Calculated properties

An O atom (of a hydroxyl; neighbours Zn at 1.90 Å (which has 4 O), Zn at 1.95 Å (4 O), Zn at 2.03 Å (5 O); H at 1.032 Å; 1.03 Å from the defect) at interstitial H (charge +1; as a hydroxyl; nearest metals Zn at 2.3 Å, Zn at 2.4 Å, Zn at 2.5 Å, Ga at 2.6 Å and In at 2.9 Å) in amorphous InGaZnO₄ generated with a cooling rate of 3 K/ps was studied in r2SCAN with half a core hole (remark: such values missed their lab check; a learned potential made the glass; includes a lasting rearrangement of the glass), where its shift in the O K-edge absorption threshold with respect to the same atom without the defect equals 1.43 eV and its O K-edge XANES centroid shift (same atom, with defect minus without) equals 1.67 eV.
gaseous Zn(MeCp)2 (name: bis(methylcyclopentadienyl)zinc) was studied in G0W0@ωB97X-D3(BJ)//ωB97X-D3(BJ) (remark: not checked against measurements), where its electron binding energy of occupied level 20, numbered downward from the highest with degenerate levels taken together equals 17.0 eV, its electron binding energy of occupied level 21, numbered downward from the highest with degenerate levels taken together equals 17.2 eV, its electron binding energy of occupied level 22, numbered downward from the highest with degenerate levels taken together equals 17.7 eV, its electron binding energy of occupied level 23, numbered downward from the highest with degenerate levels taken together equals 18.1 eV, its electron binding energy of occupied level 24, numbered downward from the highest with degenerate levels taken together equals 20.9 eV and its electron binding energy of occupied level 25, numbered downward from the highest with degenerate levels taken together equals 21.5 eV.
the fcc Ir Σ9 (221)[11̄0] symmetrical tilt grain boundary containing Ta (solute in place of Ir, solute density per area 4.51 nm⁻²) was studied in r²SCAN, where its closest Ta-Ir approach equals 2.68 Å, its shortest tantalum-tantalum distance equals 2.72 Å, its net Bader charge of the Ta solute atom equals 1.54 e and its GB expansion along the plane normal, referenced to the clean GB equals 0.06 Å.
Within DD-r2SCAN, Se on O's site in wurtzite ZnO (P63mc) (in its lowest form at each charge) (remark: not checked against measurements) is found to have a charge-state +1 relaxation volume, Fermi level pinned to the valence band edge of 17.0 Å3, a relaxation volume (charge state +1, electron reservoir at the CBM) of 19.5 Å3, a dE_f/dε_∥ ((001) biaxial strain, tension positive, charge state +1, EF = E_VBM) of -237 meV/% and a dE^f/dε under [100] uniaxial tension, charge state +1, EF = EV of -65 meV/%.
Within GGA-PBEsol, cubic zinc-blende Zn₀.₆₇Mg₀.₃₃O with Zr substituted on 2.08% of the cation sites and 2.08% of the cation sites left vacant for charge compensation (zero pressure, one Zn₃₀Mg₁₆ZrO₄₈ SQS) (remark: not checked against measurements) is found to have an energy relative to the wurtzite phase of 38.3 meV per formula unit.
The Si(Ga)–O(P) center in GaP (+1 charge state, S = 1/2, symmetry close to Cs) was studied in HSE (remark: this charge is never the stable one), where its N↑ − N↓ summed over all Ga atoms equals 0.63 electrons, its N↑ − N↓ summed over all O atoms equals 0.09 electrons, its N↑ − N↓ summed over all P atoms equals 0.26 electrons and its N↑ − N↓ summed over all Si atoms equals 0.02 electrons.
Within PBEsol ΔSCF on HSE06 geometries, a Si atom (bonded to 4 N at 1.66 to 1.84 Å; 2.9 Å from the defect's centre; 4.5 Å into the amorphous Si3N4 from the other interface) at a Si dangling bond (backed by three N) with Sb in place of the Si (charge 0; 6.6 Å into the amorphous Si3N4 from the interface) in a stack of SiO₂-covered Si₃N₄ (remark: atoms' shifts narrowly missed their lab check; one small model of the interface; the frozen core made Si's shifts 12% too large in test molecules) is found to have a Si 2p core-level shift with respect to the mean binding energy in the interior of a-Si₃N₄ without the defect of -0.21 eV, a Si 2p core-level shift in the initial-state approximation, relative to the average for atoms inside the amorphous Si₃N₄ in the absence of the defect of -0.23 eV and a final-state term in ΔEB(Si 2p), taking the interior mean of the defect-free amorphous Si₃N₄ as zero of 0.02 eV.
Within r²SCAN, an H on metal at an O vacancy holding two H (charge +2) in non-crystalline In-Ga oxide of metal composition In:Ga = 2:1 (remark: such values missed their lab check, which had only other elements; a learned potential made the glass; some sites include a lasting rearrangement of the glass) is found to have a mean magnitude of the ²H quadrupolar coupling constant C_Q over 8 sites of 0.054 MHz, a min. absolute ²H QCC (C_Q, 8 sites) of 0.031 MHz, an upper end of the range of ²H C_Q magnitudes at 8 sites of 0.079 MHz and a 1σ spread in the magnitude of C_Q(²H) across 8 sites of 0.018 MHz.
Within RPBE//rev-vdW-DF2, the elementary step CH₃C(CH₂)NCCHN* → CH₃C(CH)NCCHN* + H* at the Co/Si-terminated (110) surface of CoSi₂ is found to have an ETS − EIS, with the adsorbed reactant as initial state of 0.36 eV.
WSe₂ (2H polytype, P63/mmc) containing 6.7×10²⁰ Br atoms per cm³ on 2.08% of its Se lattice sites (layered bulk, periodic dopants (q = 0), undoped r2SCAN+rVV10 cell, w/o SOC) was studied in LAK on r2SCAN+rVV10 geometries (remark: the same calculation in HSE06 missed its lab check), where its calculated bandgap shift of the undoped host with the same number of added electrons and a uniform compensating background equals 0.001 eV.
Within RPBE ΔSCF on r2SCAN+rVV10 geometries, a Si atom (bonded to C and 3 Cl) of intact adsorbed Si(nPr)Cl3 on clean W(110) (adsorbate coverage of 0.88 per nm²) (remark: its lab check passed, but had no case like this; at best metastable, as a reacted form is lower) is found to have a Si 2p3/2 binding energy (referenced to the Fermi level, calibrated to one measured line) of 102.60 eV.
Within HSE, the Sc(Ga)–Mn(Ga) center in GaN (charge +1, spin 3/2, about Cs symmetry, nucleus: N with 1 Mn at 1.96 Å and 3 Ga at 1.97 to 1.98 Å, 1.96 Å from the atom with the most spin) is found to have a nitrogen-14 hyperfine interaction tensor eigenvalue closest to zero of 5.95 MHz, an intermediate-magnitude principal value of the ¹⁴N hyperfine tensor of 6.04 MHz, an A(¹⁴N) principal value (largest in magnitude) of 11.0 MHz and a core polarisation term of the ¹⁴N isotropic HFCC of -0.91 MHz.
Within r2SCAN+rVV10, a S monomer on Mo(211) (remark: this method missed its lab check on barriers; the slab's magnetism may be an artefact) is found to have a minimum activation energy for surface diffusion by hopping of 0.321 eV and an Ea for hopping along the second-fastest diffusion direction of 0.375 eV.
Within r²SCAN, Fe(Al) in α-Al₂O₃ (R3̄c) (+1 charge state with 2 unpaired e⁻) is found to have a smallest eigenvalue of the on-site force-constant matrix of Fe of 31.1 eV/Å², an intermediate principal on-site spring constant k_mid of iron of 32.3 eV/Å² and a largest eigenvalue of the on-site force-constant matrix of Fe of 35.3 eV/Å².
Within rev-vdW-DF2//r2SCAN+rVV10, the etch reaction CrF3(s) + 2 HNMe2(g) → CrF(NMe2)2(g) + 2 HF(g) of bulk CrF₃ crystal (R-3c) (remark: only r2SCAN+rVV10 has a lab check's verdict) is found to have a total reaction energy per atom removed of 3.45 eV.
Within r2SCAN+rVV10, 0.8 O per nm² adsorbed on Ge(100)-(2×1) with both atoms of every dimer singly capped by Cl (A = 1.28 nm² per surface cell) (remark: a rebuilt layer, which a real surface needn't reach) is found to have a mean net atomic charge (Bader) before modification, surface Ge that gains 1 added O neighbours of 0.52 e, an avg. Bader partial charge, surface Ge carrying 1 added O, after modification of 1.14 e, a mean Ge–Ge back-bond length before modification, for back bonds that stay intact, surface Ge bonded to 1 of the added O of 2.448 Å and a mean bond distance from surface Ge carrying 1 added O to its back-bonded Ge neighbours, intact bonds, after modification of 2.437 Å.
Within rev-vdW-DF2//r2SCAN+rVV10, a neutral Ga atom on Si's site in clean Si(001)-2×1 with +3.0% in-plane biaxial strain (lateral cell area of 2.51 nm²) (remark: r2SCAN+rVV10 missed its lab check; a bare dimer is flat rather than buckled in some state; a structure isn't fully relaxed; its electronic state is in doubt; on this stretched face a flat dimer may be lower; the reference has a trapped carrier, so it depends on that one's depth) is found to have a ΔE(9→2), negative when favorable of -0.61 eV and a layer-9-to-layer-6 segregation energy, negative values favour segregation of -0.01 eV.
The Lu(Hf)–C(O) center in monoclinic HfO₂ (lowest-energy configuration for each charge state) was studied in HSE (remark: not checked against measurements), where its ε(2+/0) − Ev equals 3.13 eV, its linear pressure coefficient of ε(+2/0) − E_VBM equals 14 meV/GPa and its pressure dependence of the (+2/0) level depth below EC, d(EC − ET)/dP equals -13 meV/GPa.
Within r²SCAN, Pdᵢ in trigonal YOF is found to have a Bader charge of the Pd atom in charge state +4 of 1.23 e, a Bader charge of the Pd atom in charge state +3 of 0.99 e, a Bader charge of the Pd atom in charge state +1 of 0.56 e, a Bader charge of the Pd atom in charge state 0 of 0.06 e and a Bader charge of the Pd atom in charge state -2 of -0.93 e.
Gd(Hf) in ZrHfO₄ (P1̄) (chemically ordered alloy) was studied in HSE (remark: the host's gap may be too narrow; not checked against measurements; 4f levels left out), where its ε(1+/1−) − Ev equals 0.85 eV and its Ec − ε(1+/1−) equals 4.60 eV.
The reaction La-O + NH3 → La-NH2 + H-O of one molecule with one La-O bond in non-crystalline La₂O₃ (mean from a sample of 3 typical bonds) was studied in r2SCAN+rVV10 (remark: this method missed its lab check on reaction energies; a learned potential made the glass; the search is unsure in glasses with a metal; at some sites the attacked bond doesn't fully break; at some sites it includes a lasting rearrangement of the glass), where its ΔE_rxn (vs. free molecule + empty glass, negative = favourable) equals 0.20 eV.
a free-standing (010)-cut slab of Pbca TiO₂ (brookite) containing 6 layers of metal atoms (hkl in the 9.2 × 5.4 × 5.1 Å cell setting, 2 H₂O/47 Å² adsorbed on each face) was studied in PBEsol on r2SCAN+rVV10 geometries (remark: the same calculation in r2SCAN+rVV10 missed its lab check), where its specific surface energy (mean of both faces, relative to the crystal and free H2O at 0 K) equals 0.1 J m-2 and its ΔE per adsorbed H₂O with respect to the clean film (negative when adsorption is favored) equals -1.188 eV.
an orthorhombic (Pca2_1) Hf₀.₅Zr₀.₅O₂(001) ferroelectric capacitor with O-terminated RuO₂(100) electrodes at zero bias (8 cation planes thick, ordered alloy, rutile RuO2 strained to fit the film, abrupt single-domain model, polarization counted from cubic fluorite, with 1 O removed for each outermost cation at its top interface, polarized away from the top interface, planes counted from the interface that the polarization points away from) was studied in r2SCAN+rVV10 (remark: not checked against measurements; an electrode reconstructed), where its polar cation–anion offset (out of plane, cation plane no. 2) equals 0.29 Å, its polar cation–anion offset (out of plane, cation plane no. 3) equals 0.27 Å, its polar cation–anion offset (out of plane, cation plane no. 4) equals 0.27 Å, its polar cation–anion offset (out of plane, cation plane no. 5) equals 0.27 Å, its polar cation–anion offset (out of plane, cation plane no. 6) equals 0.27 Å and its polar cation–anion offset (out of plane, cation plane no. 7) equals 0.26 Å.
The Oᵢ–V(Si) center in 4H-SiC (Si_h site, net magnetic moment 0 μB when the charge is 0 and 1 μB when it is -1) was studied in r²SCAN (remark: the same atoms are lower as another defect; the spin is unsure; may be a broken-symmetry spin state; this method missed its lab check), where its acceptor ionization energy (0/1−) equals 1.67 eV and its Ec − ε(0/1−) equals 0.94 eV.
an S vacancy with added 2 H near the interface of amorphous HfO2 on monolayer WS2 (1.5 Å into the monolayer WS2 from interface 1) was studied in r2SCAN+rVV10 (remark: one site in one model; not checked against measurements), where its total detachment energy of 2 H to free atoms at unchanged charge state -1 equals 5.09 eV, its total detachment energy of 2 H to free atoms at unchanged charge state -2 equals 4.98 eV and its binding energy (positive if bound) relative to 2 free H atoms (Fermi level at the CBM of monolayer WS2) equals 5.09 eV.
the 2nd intermediate in Ge-O cleavage with HF₂⁻(aq) as the etching species and the GeH(SiH₃)₂-OH cluster standing in for SiGe (3 further explicit waters, etchant at 1 mol/L, associative path; at this point: adduct) was studied in ωB97M-V/SMD//B3LYP-D4, where its Wiberg index of the scissile Ge–O bond to the leaving group equals 0.18, its IAO partial charge of the central Ge equals 0.53 e, its IAO atomic charge on the departing O atom equals -0.79 e and its Ge-F WBO (newly formed bond) equals 0.48.
Al on Zr's site next to C on O's site in monoclinic ZrO2 (P21/c) (charge +2, spin 1/2, on the O site with 3 Zr at a mean 2.09 Å, about C1 symmetry, nucleus: C with 2 O at 1.34 to 1.38 Å, 1 Al at 1.94 Å and 1 Zr at 2.63 Å, part of the defect and with the most spin) was studied in HSE, where its carbon-13 contact hyperfine coupling equals 54.3 MHz, its dipolar part of the ¹³C hyperfine interaction, (A∥ − A_iso)/2 equals 52.9 MHz, its atomic spin population (Voronoi partitioning) equals 0.521 electrons, its integrated s spin density inside the atomic PAW sphere equals 0.017 electrons and its p-orbital spin population in the atom's PAW sphere equals 0.261 electrons.
Within transition-state theory on HSE06-D3(BJ)//r2SCAN+rVV10, the reaction Ga(C2H5)3(g) → Ga(C2H5)2* + C2H5* (dissociative adsorption; Ga(C2H5)2 goes to the N atom and C2H5 to the Al atom) at two top atoms that face each other across a trough (bare Al and bare N) on unpassivated clean AlN(101̄0) surface (lateral cell area of 1.23 nm²) (remark: r2SCAN+rVV10 missed its lab check on barriers; a higher saddle may lie on the way) is found to have a log₁₀ of the first-order rate constant for reaction from the adsorbed state, in s⁻¹, at 1100 °C of 11.2, a log₁₀ of the first-order rate constant for reaction from the adsorbed state, in s⁻¹, at 1350 °C of 11.5 and a log₁₀ of the first-order rate constant for reaction from the adsorbed state, in s⁻¹, at 1600 °C of 11.8.
A Zn atom (neighbours O at 1.93, 1.95 and 1.99 Å; nearest metal Zn at 2.89 Å; 1.74 Å from the defect) at an O vacancy with one H 3.2 Å away (charge 0; as H on metal; the missing O was bonded to 2 Ga and 1 Zn; the metals nearest to the vacant site are Ga at 1.6 Å, Zn at 1.7 Å, Zn at 2.6 Å, Ga at 3.1 Å and Ga at 3.2 Å) in amorphous Ga-Zn oxide (Ga:Zn = 1:1) was studied in HSE06 on r2SCAN geometries (remark: not checked against measurements; a learned potential made the glass; the isotropic part lacks core polarization; this form is never the stable one in HSE06), where its a_iso(⁶⁷Zn) equals 120 MHz, its principal value of A(⁶⁷Zn) with the smallest magnitude equals 110 MHz, its ⁶⁷Zn hyperfine coupling Ayy (intermediate-magnitude principal value) equals 113 MHz and its principal value of A(⁶⁷Zn) with the largest magnitude equals 137 MHz.
Fᵢ in cubic Al₃GaP₄ (P4̄3m) (chemically ordered alloy) was studied in DD-RSH-CAM, where its d_min(F–P), q = +1 equals 1.70 Å and its d_min(F–Al), q = -1 equals 2.06 Å.
the ligand substitution [Zn(C₂H₈N₂)₂(H₂O)₂]²⁺ + C₂H₈N₂ ⇄ [Zn(C₂H₈N₂)₃]²⁺ + 2 H₂O in aqueous medium (ligand, in any protonation state: ethylenediamine) was studied in PBE0-D3(BJ)/SMD//B3LYP-D4 with 12 explicit outer waters (remark: the same calculation in ωB97M-V/SMD missed its lab check; the method's mean absolute error on like measurements is 3.3 log units; a structure keeps a stray imaginary mode), where its log10 of the stability constant at 25 °C equals 3.7.
AlCl₃I* → AlCl₃* + I* on θ-CuAl₂(101) (Al/Cu-terminated) was studied in rev-vdW-DF2, where its Al–I distance in the transition state, breaking bond equals 3.09 Å, its magnitude of the imaginary frequency at the transition state in the rigid-slab approximation equals 29 cm-1, its net Bader charge on the adsorbate in the activated complex equals -1.13 e and its ΔE_ZPE‡ for the forward reaction equals 0.00 eV.